First-principles data

## configuration 982193 of the +1 charge state of the defect formed in silicon by removing 1 host atom(s) and introducing 3 hydrogen atom(s)
PBEsol results
energy change from the start: -2.23 eV